Simulation summary

Formula, Symmetry, Theory, Electronic density of states at the Fermi level N(EF) [per eV per atom]
orthorhombic AsCu2S2Se, Cmc21, r2SCAN meta-GGA, 0.56
Li6LaPd2, P4/mmm, r2SCAN meta-GGA, 0.40
tetragonal La2Mg3Sr, P4/mmm, r2SCAN meta-GGA, 0.84
orthorhombic Al22Mo5, Fdd2, r2SCAN meta-GGA, 0.14